DFT results

Compound; Space group; Case; Method; Remark; Result
substitution of C₂F₃O₂⁻ for H₂O in aqueous [Ga(H₂O)₆]³⁺ to form [Ga(C₂F₃O₂)(H₂O)₅]²⁺; -; ligand, in any protonation state: trifluoroacetate; ωB97M-V/C-PCM//B3LYP-D4 with no outer waters; the same calculation in ωB97M-V/SMD missed its lab check; log10 of the complex formation constant at 25 °C 12.1
CaNi2Zn3; P6/mmm; r2SCAN structure; r2SCAN; -; "a-axis ρ₀λ figure of merit in the constant-mean-free-path approximation 16.5 ×10⁻¹⁶ Ω m²; (ρ₀λ)_c, constant mean free path 8.15 ×10⁻¹⁶ Ω m²; ρλ product (constant mean free path, from the direction-averaged conductivity) 12.3 ×10⁻¹⁶ Ω m²"
the gas-phase protolysis CrO2Cl2 + HCOOH → CrO2(HCOO)Cl + HCl; -; -; CCSD(T)//ωB97X-D3(BJ); "the same calculation in ωB97M-V missed its lab check on activation energies; its basis overbinds saddles with such heavy atoms, so the barrier is probably too low"; activation enthalpy at 298 K relative to the separated reactants on the singlet surface 50.5 kJ mol⁻¹
MFM capacitor at V = 0 (film: Pca21 Hf₀.₅Zr₀.₅O₂ (001), both electrodes: W (110)); -; 8 cation planes thick, ordered alloy, bcc W strained to fit the film, abrupt single-domain model, polarization counted from cubic fluorite, with Ti in place of all the outermost cations at its top interface, polarized away from the top interface, planes counted from the interface that the polarization points away from; r2SCAN+rVV10; not checked against measurements; "average cation charge from Bader analysis in cation layer 7 2.66 e; average cation charge from Bader analysis in cation layer 8 2.29 e"
clean TiO₂-terminated (001) surface of tetragonal SrTiO₃; -; etch step NF3(g) → F (on 1 Ti) + NF2 (on 1 Ti), where the NF2 is held only through its F, with no bond from its N to the surface (NF3 breaking its N-F bond), 1.21 nm^2 surface supercell; RPBE//r2SCAN+rVV10; "not checked against measurements; a far lower form of the product probably exists; its electronic state is in doubt"; activation barrier in the reverse direction 1.13 eV
clean Si(100)-p(2×2) with buckled dimers; -; "band of the Mo-O stretch of O bonded to Mo and Si (mixed with the skeletal bend at Si bonded to O and three Si; one mode per cell) at the reacting site after the step MoO2Cl2 → MoO2Cl* + Cl*, supercell cross-section 1.2 nm²"; r2SCAN+rVV10; the product may have lower forms; harmonic vibrational frequency 598 1/cm
gaseous LaH; -; name: lanthanum monohydride; ωB97M-V//ωB97X-D3(BJ); spin-contaminated; GS spin multiplicity 1
gaseous WH2F4; -; name: tetrafluorodihydridotungsten; ωB97M-V without VV10//ωB97X-D3(BJ); -; permanent dipole moment 0.95 D
amorphous In₂O₃ (a-In₂O₃); -; O atom (bonded to 4 In at 2.17 to 2.36 Å), no defects, quench #4; r2SCAN with semicore states; "such values missed their lab check; a learned potential made the glass"; ¹⁷O quadrupolar coupling constant C_Q 2.66 MHz
Cl substituting for Ni at the (111) twin boundary in MnP-type NiSi; -; one solute atom per 1.14 nm²; r2SCAN; "not checked against measurements; the cut leaves faces that lie above the crystal's plain ones"; "Rice-Wang embrittlement energy per solute atom, signed negative for embrittlers and positive for cohesion enhancers, solute not redistributed after cleavage -4.39 eV; change in the Griffith work of interfacial separation due to the solute (solute left at the site where cleavage finds it) -0.62 J/m²; surface segregation energy from a substitutional site in bulk NiSi, solute left at its as-cleaved site (negative if bound) -6.21 eV"
gaseous [B(SiMe3)3]2; -; -; PBE0-D3(BJ); a species has a lower, rearranged form; "permanent dipole moment 0.01 D; ε_HOMO -6.67 eV; calculated HOMO-LUMO energy gap 5.13 eV; zero-point vibrational energy (ZPVE) 1779.7 kJ mol⁻¹; S° at T = 298 K 1094 J/(mol K); harmonic frequency of the strongest IR band 872 1/cm"
rhombohedral YOF; R-3m; interstitial Mo; DD-RSH-CAM; this charge state isn't settled; "shortest Mo–O bond length, q = +6 1.88 Å; shortest Mo–O bond length, q = +5 1.86 Å; shortest Mo–O bond length, q = +4 2.03 Å; shortest Mo–O bond length, q = +3 2.17 Å; shortest Mo–O bond length, q = +2 2.23 Å; shortest Mo–O bond length, q = +1 2.24 Å"
gaseous BH3; -; name: borane; CCSD(T)//ωB97X-D3(BJ); -; "vertical IE 13.29 eV; adiabatic ionization energy (AIE) 11.98 eV"
dissociative electron capture by gaseous InClBr₂ to give InClBr + Br⁻; -; -; CCSD(T)//ωB97X-D3(BJ); not checked against measurements; thermochemical threshold at 0 K -0.10 eV
gas-phase reaction Ag(OEt) → AgH + MeCHO; -; -; transition-state theory on ωB97M-V//PBE0-D3(BJ); not checked against measurements; "lg(k∞/s⁻¹) at T = 200 °C 1.6; lg(k∞/s⁻¹) at T = 300 °C 3.7; lg(k∞/s⁻¹) at T = 400 °C 5.1"
gaseous TaH4⁻; -; anion of: tantalum tetrahydride; ωB97M-V//ωB97X-D3(BJ); -; GS spin multiplicity 3
In-substituted wurtzite Al₀.₆₇Sc₀.₃₃N (16.7% cation-site substitution); -; zero stress, one Al₂₄Sc₁₆In₈N₄₈ special quasirandom structure (SQS); r2SCAN; the same calculation in r2SCAN+rVV10 missed its lab check; k_t² 16.0 %
CoAl; Pm-3m; randomly placed interstitial O atoms, 2.8 per 100 lattice sites; r2SCAN on PBEsol geometries; the interstitials may not be on their most stable site; electronic density of states at the Fermi energy, N(E_F) 0.35 states/(eV atom)
slab model of the tetragonal HfO₂ (110) surface (P42/nmc, free-standing, 2 cation layers); -; indices for (a, b, c) = (3.6, 3.6, 5.2) Å, 2 H₂O(ads) per 26 Å² on each side; one-shot HSE06 on r2SCAN+rVV10 orbitals and geometries; "this method missed its lab check; sensitive to the arrangement of H; the k-mesh can miss a band edge"; ionization energy from the bulk VBM averaged over both surfaces 6.50 eV
a free-standing (011) film of 8 cation layers cut from monoclinic (P21/c) Hf0.5Zr0.5O2; -; Hf and Zr in alternate planes, with 5 H2O taken up on each face per 38 Å² cell; PBEsol on r2SCAN+rVV10 geometries; the same calculation in r2SCAN+rVV10 missed its lab check; "surface formation energy (mean of both faces, relative to the crystal and free H2O at 0 K) -0.9 J/m²; average adsorption energy E_ads per H₂O molecule, referenced to the clean slab (negative if favourable) -1.152 eV"
Zr; P63/mmc; I2 stacking fault on (0001), under 3% tensile strain along the plane's normal, counting the work against that constant stress; r2SCAN; rough; normal displacement across the fault (positive for expansion) 0.06 Å
O_i in a-In-Ga-Zn-O (In:Ga:Zn = 1:3:6); -; at a site where it rests at charge 0 as a peroxide ion, with O bonded to Ga at 2.25 Å, In at 2.27 Å, and O bonded to Ga at 1.92 Å, Zn at 2.03 Å, Zn at 2.27 Å, Fermi level at the conduction band minimum, against ½O2; HISS; "a learned potential made the glass; not checked against measurements, and a related check on crystals missed; a single hole may be bound too weakly; one site in one model"; formation energy in charge state -1 -0.16 eV
bare Ru(0001); -; "reaction HfCp(NMe2)3 → C11H22HfN3* + H* (by C-H scission; HfCp(NMe2)3 = (cyclopentadienyl)tris(dimethylamido)hafnium) at a full inhibitor layer of pivalic acid (bound by tBuCOOH → C5H9O2* + ½ H2; 3.8 per nm²), less one molecule per cell,, 1.57 nm² cell, gas at 10 Pa"; transition-state theory on rev-vdW-DF2//r2SCAN+rVV10; "not checked against measurements; an unconfirmed saddle; assumes that the H is carried off; the inhibitors move aside, over an unknown barrier; with estimated vibrations"; "log10 of the site-normalized net reaction rate in s⁻¹ at 150 °C, with competing channels neglected -12.6; log10 of the site-normalized net reaction rate in s⁻¹ at 250 °C, with competing channels neglected -11.5; log10 of the site-normalized net reaction rate in s⁻¹ at 350 °C, with competing channels neglected -10.8"
clean (100)-oriented TiN surface; -; "reaction [C2H5O]* + MoCl5 → Cl* + [C2H5O]MoCl4 at a full inhibitor layer of ethanol (bound by EtOH → C2H5O* + ½ H2; 6.7 per nm²), simulation cell cross-section 1.78 nm²"; rev-vdW-DF2//r2SCAN+rVV10; "not checked against measurements; the separated products may be too high"; E(separated products) − E(separated reactants) -0.58 eV
gas-phase electron-impact dissociative ionization SeHBr + e⁻ → H⁺ + SeBr + 2e⁻; -; -; ωB97M-V//ωB97X-D3(BJ); not checked against measurements; thermochemical threshold at 0 K 16.40 eV
two-atom system of uncharged Mg and Tc in free space; -; unrestricted formalism, lowest electronic state obtained; scalar-relativistic r2SCAN; -; "⟨S²⟩ value at R = 1.8 Å 3.92; ⟨S²⟩ value at R = 2 Å 3.96; ⟨S²⟩ value at R = 2.2 Å 4.03; ⟨S²⟩ value at R = 2.4 Å 8.84"
hydroxylated α-cristobalite SiO₂(101) (single silanols, 4.9 OH/nm²); -; "surface O atom (bonded to Si, and to S of the adsorbate; 1.2 Å below the adsorbate-free surface's top heavy atom) beside adsorbed atomic S, adsorbed at a surface density of 0.61 × 10¹⁴ per cm²"; PBEsol ΔSCF on r2SCAN+rVV10 geometries; "its lab check passed, but had no case like this; at best metastable, as a reacted form is lower; a bond of the surface opens"; "O 1s core-electron binding energy (CEBE) from the adsorbate-free substrate's vacuum level on a scale anchored to one measured line 538.11 eV; binding energy offset of the oxygen 1s photoemission peak from the substrate's own peak 0.16 eV"
CH₃CH(CH₂)OH(ads) → CH₃C(CH₂)OH(ads) + H(ads) on the Mo(110) surface; -; -; r2SCAN+rVV10//rev-vdW-DF2; not checked against measurements; ΔE_rxn (species adsorbed separately) -0.56 eV
amorphous InGaZnO₄ (a-InGaZnO₄); -; "In atom (bonded to 5 O; 3.98 Å from the defect) at an O vacancy (charge +2; the missing O was bonded to 2 In and 1 Zn; nearest metals Zn at 2.0 Å, In at 2.1 Å, In at 2.3 Å, Zn at 2.7 Å and Zn at 3.1 Å)"; r2SCAN; "such values missed their lab check, which had only other elements; a learned potential made the glass"; "indium-115 quadrupolar coupling C_Q 334 MHz; asymmetry parameter of the nuclear quadrupole interaction 0.30"
4H-SiC; -; Si-site B adjacent to C-site B, 4H polytype, Si(h) and C(k) sites, q = -1, S = 1/2, symmetry ~Cs; PBEsol on HSE06 geometries; -; "sum of B atomic spin populations 0.50 electrons; sum of C atomic spin populations 0.36 electrons; sum of Si atomic spin populations 0.14 electrons"
gas-phase reaction Hf(OtBu)4 → Hf(OH)(OtBu)3 + Me2C=CH2; -; -; ωB97M(2)//PBE0-D3(BJ); not checked against measurements; Δ‡H at 298 K (one step) 252.1 kJ mol⁻¹
bare C54-TiSi2(001) versus methylated amorphous SiO2 (a model of SiOCH), with 2.8 Si-CH3 and 1.4 OH per nm²; -; initial uptake of tricarbonyl(2,3-dimethylbutadiene)ruthenium with no inhibitor, p_precursor = 10 Pa; transition-state theory on optB88-vdW//r2SCAN+rVV10 (no better than guessing on published processes); "r2SCAN+rVV10 missed its lab check on sticking probabilities; first steps on ideal surfaces, not a film's selectivity; one patch of a glass that a learned potential made; the limits are for a further step that takes 1 s or no time; the slab has a lower form; the slab may have a lower form; this approach missed its lab check on selectivity; uptake on SiOCH may be too low; uptake on TiSi2(001) may be too high"; "lower limit of log10 of the uptake rate on TiSi₂(001) over that on SiOCH at 250 °C 9.7; lower limit of log10 of the uptake rate on TiSi₂(001) over that on SiOCH at 350 °C 9.2; upper limit of log10 of the uptake rate on TiSi₂(001) over that on SiOCH at 250 °C 11.5; upper limit of log10 of the uptake rate on TiSi₂(001) over that on SiOCH at 350 °C 11.7"